Q: What does RPBE give for L10 NiPd (space group P4/mmm) (1 + 1 superlattice)?
A: The density of states within about 0.4 eV of the Fermi energy is 1.451 states/eV per atom, the spin polarization ratio near the Fermi energy is -65.94 % and the max. atomic spin moment ms is 0.904 μB.

Q: What does SCAN give for AgPb (space group P4/mmm) (1 + 1 superlattice)?
A: The density of states within about 0.4 eV of the Fermi energy is 0.336 states/eV per atom, the direction-averaged Drude plasma frequency is 7.604 eV, the ab-plane unscreened plasma frequency is 7.572 eV, the bare c-axis plasma frequency ωp,c is 7.666 eV, the orientation-averaged ρλ product is 11.26 10⁻¹⁶ Ω m² and the ρλ perpendicular to the c-axis is 11.39 10⁻¹⁶ Ω m².

Task: estimate the GGA-PBEsol result for Cu3Se2 (space group P4mm).
Answer: density of states within about 0.4 eV of the Fermi energy 0.465 states/eV per atom

Task: estimate the revPBE result for tetragonal BaNi2As2 (space group I4/mmm).
Answer: density of states within about 0.4 eV of the Fermi energy 0.763 states/eV per atom

Q: What does r2SCAN+D3(BJ) give for Pd2GeSi (space group Pmn21)?
A: The density of states within about 0.4 eV of the Fermi energy is 0.247 states/eV per atom.

Q: What does DFT-LDA give for In4Al2PNSb4 (space group P-4m2) ((2,2) superlattice)?
A: The density of states within about 0.4 eV of the Fermi energy is 0.129 states/eV per atom.

Q: What does GGA-PBE give for Ti2CoRuPt2Cu2 (space group Pmmm) (1 + 1 superlattice) (remark: doubtful)?
A: The density of states within about 0.4 eV of the Fermi energy is 0.489 states/eV per atom.

Q: What does GGA-PBE give for TaWSi2C4 (space group I-4) (1 + 1 superlattice)?
A: The density of states within about 0.4 eV of the Fermi energy is 0.547 states/eV per atom.

Task: estimate the PBE+D3(BJ) result for 1T-TiS2.
Answer: density of states within about 0.4 eV of the Fermi energy 0.220 states/eV per atom

Task: estimate the DFT-LDA result for PtNiSi2 (space group Pmn21) (remark: doubtful: the average over energy may be far from the value at the Fermi level itself, and can even change the other way).
Answer: density of states within about 0.4 eV of the Fermi energy 0.297 states/eV per atom

Task: estimate the GGA-PBE result for NbWAlC (space group P63mc).
Answer: density of states within about 0.4 eV of the Fermi energy 0.423 states/eV per atom

Q: What does DFT-LDA give for HfNbCN (space group P3m1)?
A: The density of states within about 0.4 eV of the Fermi energy is 0.197 states/eV per atom.

Task: estimate the SCAN result for PtAu (space group Cmmm) ((1,1) superlattice).
Answer: density of states within about 0.4 eV of the Fermi energy 0.587 states/eV per atom

Task: estimate the DFT-LDA result for IrPt (space group R-3m) ((1,1) superlattice).
Answer: density of states within about 0.4 eV of the Fermi energy 1.305 states/eV per atom, direction-averaged Drude plasma frequency 8.576 eV, ab-plane unscreened plasma frequency 8.416 eV, bare c-axis plasma frequency ωp,c 8.888 eV, orientation-averaged ρλ product 4.114 10⁻¹⁶ Ω m² and ρλ perpendicular to the c-axis 4.247 10⁻¹⁶ Ω m²

Task: estimate the GGA-PBE result for hcp Zr.
Answer: density of states within about 0.4 eV of the Fermi energy 1.121 states/eV per atom

Q: What does LDA (VWN) give for CoPdNi2Ge2Si2 (space group Pmm2) ((1,1) superlattice)?
A: The density of states within about 0.4 eV of the Fermi energy is 0.271 states/eV per atom.

Q: What does DFT-LDA give for NbMoSe4 (space group P-6m2) (remark: doubtful)?
A: The density of states within about 0.4 eV of the Fermi energy is 0.391 states/eV per atom.

Q: What does GGA-PBE give for L12 Ni3Fe (space group Pm-3m)?
A: The density of states within about 0.4 eV of the Fermi energy is 0.875 states/eV per atom, the spin polarization ratio near the Fermi energy is -60.38 % and the max. atomic spin moment ms is 2.899 μB.
Measurements on it find an ordered moment of 3.1 μB (single crystal, for Fe, 300 K, atomically ordered, neutron scattering).

Task: estimate the GGA-PBE result for Ag2InSn (space group P2/c) (2 + 2 superlattice).
Answer: density of states within about 0.4 eV of the Fermi energy 0.334 states/eV per atom

Q: What does GGA-PBE give for Pb2CSn (space group P63mc)?
A: The density of states within about 0.4 eV of the Fermi energy is 0.527 states/eV per atom.

Q: What does r²SCAN give for HfZrW2C2 (space group P3m1) ((1,1) superlattice)?
A: The density of states within about 0.4 eV of the Fermi energy is 0.393 states/eV per atom.

Q: What does r²SCAN give for IrNiPtCu3 (space group P3m1) ((1,1) superlattice)?
A: The density of states within about 0.4 eV of the Fermi energy is 0.637 states/eV per atom, the spin polarization ratio near the Fermi energy is -17.08 % and the max. atomic spin moment ms is 0.803 μB.

Q: What does r²SCAN give for Hf2N (space group P42/mnm)?
A: The density of states within about 0.4 eV of the Fermi energy is 0.382 states/eV per atom.

Task: estimate the r²SCAN result for IrPtCo2Si4 (space group Pm) ((1,1) superlattice).
Answer: density of states within about 0.4 eV of the Fermi energy 0.286 states/eV per atom

Q: What does DFT-LDA give for Sn2Ge2S4Se3Te (space group P3m1) ((4,4) superlattice)?
A: The density of states within about 0.4 eV of the Fermi energy is 0.252 states/eV per atom.

Q: What does DFT-LDA give for HfZrV2Si2Ge2 (space group Pmm2) (2 + 2 superlattice)?
A: The density of states within about 0.4 eV of the Fermi energy is 0.776 states/eV per atom.

Q: What does DFT-LDA give for ZrNbCN (space group P4/nmm) ((2,2) superlattice)?
A: The density of states within about 0.4 eV of the Fermi energy is 0.359 states/eV per atom.

Task: estimate the GGA-PBE result for TaWMo2As2P2 (space group Pmm2) ((2,2) superlattice).
Answer: density of states within about 0.4 eV of the Fermi energy 0.478 states/eV per atom

Q: What does LDA (VWN) give for AuCu3-type ThSn3?
A: The density of states within about 0.4 eV of the Fermi energy is 0.733 states/eV per atom.

Task: estimate the GGA-PBE result for PdRuNi2Ge2Si2 (space group Pm) ((1,1) superlattice).
Answer: density of states within about 0.4 eV of the Fermi energy 0.300 states/eV per atom, Hill shear modulus 77.90 GPa, isotropic Young's modulus in the Voigt–Reuss–Hill (VRH) scheme 200.3 GPa and maximum phonon frequency at Γ (simulation cell) 400.3 cm⁻¹

Q: What does GGA-PBE give for Co2Zn2O2TeSe (space group P3m1) (1 + 1 superlattice) (remark: doubtful: the average over energy may be far from the value at the Fermi level itself, and can even change the other way)?
A: The density of states within about 0.4 eV of the Fermi energy is 0.611 states/eV per atom.

Q: What does DFT-LDA give for Nb2W4IrPt (space group Pm)?
A: The density of states within about 0.4 eV of the Fermi energy is 0.992 states/eV per atom.